Computed values

Mo3Al (Pm-3n, cubic), suspended 0.79 nm diameter [100]-oriented nanowire, 16-atom Al4Mo12 repeat unit by r2SCAN (remark: magnetic here, unlike the bulk, perhaps spuriously) -> mean change in bond length after relaxation, relative to the as-cut structure -2.9 %, largest center-to-center distance between atoms across the nanowire 6.4 Å
Mo3Si (Pm-3n), free-standing 0.42 nm diameter [111] nanowire, 8 atoms per repeat, as Mo6Si2 by r2SCAN (remark: partly reconstructed from the ideal cut) -> mean change in bond length after relaxation, relative to the as-cut structure -1.5 %, largest center-to-center distance between atoms across the nanowire 2.6 Å
Cu (Fm-3m, cubic), suspended 0.61 nm diameter [100]-oriented nanowire, 9-atom repeat unit by r2SCAN -> mean change in bond length after relaxation, relative to the as-cut structure -2.1 %, largest center-to-center distance between atoms across the nanowire 4.8 Å
TaAs (I41md), free-standing 0.95 nm diameter [110] nanowire, 20 atoms per repeat, as Ta10As10 by r2SCAN (remark: partly reconstructed from the ideal cut) -> mean change in bond length after relaxation, relative to the as-cut structure 7.9 %, largest center-to-center distance between atoms across the nanowire 8.1 Å
Au (Fm-3m, cubic), suspended 1.32 nm diameter [100]-oriented nanowire, 32-atom repeat unit by r2SCAN -> mean change in bond length after relaxation, relative to the as-cut structure -0.7 %, largest center-to-center distance between atoms across the nanowire 11.6 Å
Al3Ti (I4/mmm), free-standing 0.46 nm diameter [100] nanowire, D022 structure, 4 atoms per repeat, as Al3Ti by r2SCAN (remark: magnetic here, unlike the bulk, perhaps spuriously) -> mean change in bond length after relaxation, relative to the as-cut structure -4.7 %, largest center-to-center distance between atoms across the nanowire 2.7 Å
NbAs (I4_1md, tetragonal), suspended 0.96 nm diameter [110]-oriented nanowire, 20-atom Nb10As10 repeat unit by r2SCAN (remark: partly reconstructed from the ideal cut) -> mean change in bond length after relaxation, relative to the as-cut structure 0.6 %, largest center-to-center distance between atoms across the nanowire 8.0 Å
Ni2Si (Pnma, orthorhombic), suspended 0.57 nm diameter [010]-oriented nanowire, 9-atom Ni6Si3 repeat unit by r2SCAN -> mean change in bond length after relaxation, relative to the as-cut structure -3.4 %, largest center-to-center distance between atoms across the nanowire 4.5 Å
TaN (P-6m2, hexagonal), suspended 0.61 nm diameter [2-1-10]-oriented nanowire, 8-atom Ta4N4 repeat unit by r2SCAN (remark: magnetic here, unlike the bulk, perhaps spuriously) -> mean change in bond length after relaxation, relative to the as-cut structure -5.1 %, largest center-to-center distance between atoms across the nanowire 5.2 Å
Ag (Fm-3m, cubic), suspended 1.31 nm diameter [100]-oriented nanowire, 32-atom repeat unit by r2SCAN -> mean change in bond length after relaxation, relative to the as-cut structure -0.9 %, largest center-to-center distance between atoms across the nanowire 11.7 Å
RuAl (Pm-3m, cubic), suspended 0.57 nm diameter [111]-oriented nanowire, 10-atom Al5Ru5 repeat unit by r2SCAN (remark: magnetic here, unlike the bulk, perhaps spuriously) -> mean change in bond length after relaxation, relative to the as-cut structure -1.1 %, largest center-to-center distance between atoms across the nanowire 4.6 Å
NiAl (Pm-3m, cubic), suspended 1.71 nm diameter [100]-oriented nanowire, 56-atom Al28Ni28 repeat unit by r2SCAN -> mean change in bond length after relaxation, relative to the as-cut structure -0.7 %, largest center-to-center distance between atoms across the nanowire 16.0 Å
NiSi2 (Fm-3m), free-standing 1.66 nm diameter [110] nanowire, 63 atoms per repeat, as Ni21Si42 by r2SCAN -> mean change in bond length after relaxation, relative to the as-cut structure -1.0 %, largest center-to-center distance between atoms across the nanowire 15.4 Å
CoSi (P2_13, cubic), suspended 0.98 nm diameter [111]-oriented nanowire, 54-atom Co27Si27 repeat unit by r2SCAN (remark: partly reconstructed from the ideal cut; magnetic here, unlike the bulk, perhaps spuriously) -> mean change in bond length after relaxation, relative to the as-cut structure -1.0 %, largest center-to-center distance between atoms across the nanowire 9.3 Å
TiSi2 (Cmcm, orthorhombic), suspended 0.55 nm diameter [100]-oriented nanowire, 6-atom Ti2Si4 repeat unit by r2SCAN (remark: magnetic here, unlike the bulk, perhaps spuriously) -> mean change in bond length after relaxation, relative to the as-cut structure -4.4 %, largest center-to-center distance between atoms across the nanowire 3.8 Å
Os (P63/mmc), free-standing 0.96 nm diameter [2-1-10] nanowire, 14 atoms per repeat by r2SCAN (remark: magnetic here, unlike the bulk, perhaps spuriously) -> mean change in bond length after relaxation, relative to the as-cut structure -1.9 %, largest center-to-center distance between atoms across the nanowire 8.7 Å
Pt (Fm-3m, cubic), suspended 1.48 nm diameter [100]-oriented nanowire, 45-atom repeat unit by PBEsol -> mean change in bond length after relaxation, relative to the as-cut structure -1.1 %, largest center-to-center distance between atoms across the nanowire 13.7 Å
NiSi (Pnma), free-standing 0.43 nm diameter [010] nanowire, 4 atoms per repeat, as Ni2Si2 by r2SCAN -> mean change in bond length after relaxation, relative to the as-cut structure -7.5 %, largest center-to-center distance between atoms across the nanowire 3.3 Å
W (Im-3m, cubic), suspended 0.76 nm diameter [100]-oriented nanowire, 9-atom repeat unit by r2SCAN -> mean change in bond length after relaxation, relative to the as-cut structure -3.2 %, largest center-to-center distance between atoms across the nanowire 5.8 Å
RhSi (Pnma, orthorhombic), suspended 0.43 nm diameter [100]-oriented nanowire, 6-atom Rh3Si3 repeat unit by r2SCAN (remark: partly reconstructed from the ideal cut) -> mean change in bond length after relaxation, relative to the as-cut structure -1.0 %, largest center-to-center distance between atoms across the nanowire 3.2 Å
Ir (Fm-3m, cubic), suspended 0.57 nm diameter [111]-oriented nanowire, 12-atom repeat unit by r2SCAN (remark: magnetic here, unlike the bulk, perhaps spuriously) -> mean change in bond length after relaxation, relative to the as-cut structure -3.0 %, largest center-to-center distance between atoms across the nanowire 4.2 Å
Al3Sc (Pm-3m, cubic), suspended 0.65 nm diameter [100]-oriented nanowire, 8-atom Al6Sc2 repeat unit by r2SCAN -> mean change in bond length after relaxation, relative to the as-cut structure -2.3 %, largest center-to-center distance between atoms across the nanowire 5.3 Å
Co (P6_3/mmc, hexagonal), suspended 1.05 nm diameter [0001]-oriented nanowire, 33-atom repeat unit by PBEsol -> mean change in bond length after relaxation, relative to the as-cut structure -1.2 %, largest center-to-center distance between atoms across the nanowire 9.7 Å